formula  symmetry  case  functional  remark  result
Mg3HgS2Se2  Pmm2  -  DFT-r2SCAN  -  calculated energy gap 1.81 eV
MgCd3SeTe3  Pmm2  -2% uniaxial strain along [010]  DFT-r2SCAN  doubtful  mean clamped-ion dielectric constant 6.602; long-wavelength index of refraction (isotropic average) 2.569
NbRu2Pt  P4/mmm  -  PBEsol+SOC  -  N(E) within ~0.2 eV of EF 0.813 states/eV per atom; average electron speed at the Fermi level 4.357 10⁵ m/s
BSe  R-3m  (0001) biaxial strain, ε∥ = +1.6%, ε⊥ = 0  evGW0@r²SCAN  doubtful: a control may not isolate what it is meant to, or may not be quite as described  calculated energy gap 2.82 eV
LaTiBiO6  P312  -  SevenNet-l3i5 (machine-learned potential)  without LO-TO splitting  maximum zone-center phonon frequency (no LO-TO splitting) 611 cm^-1
Mo3Ni2  C2/m  keeping the Fe3Ni2 lattice  PET-OMat-S (machine-learned potential)  -  lowest Γ-point phonon frequency excluding acoustic modes (imaginary reported as negative) 131.2 cm^-1
HfPdNi  I4mm  -  DFT-HSE06  -  calculated energy gap 0.00 eV
Ta2P3  P-6m2  -  DFT-r2SCAN  -  mass density 8.927 g/cm³; mean NN distance 2.367 angstrom; cell parameter a 3.396 angstrom; c-axis lattice parameter 8.473 angstrom; mean distance between the tantalum site and the 6 closest atoms 2.517 angstrom
Ca2PtSn  P4/mmm  -  DFT-r2SCAN  -  direction-averaged Drude plasma frequency 5.676 eV; in-plane Drude plasma frequency 6.479 eV; bare c-axis plasma frequency ωp,c 3.562 eV; (ρλ)_avg over directions 15.90 10⁻¹⁶ Ω m²; basal-plane ρλ 12.66 10⁻¹⁶ Ω m²; ρ0λ along c 32.53 10⁻¹⁶ Ω m²
CaCu2GeS4  I222  -  PET-OMat-S (machine-learned potential)  -  bulk modulus 55 GPa
chalcopyrite BeSiN2  I-42d  -  DFT-PBEsol  -  calculated energy gap 3.42 eV
Fe4PtNi  Cmmm  -  DFT-r2SCAN  -  formation energy per atom -0.13 eV/atom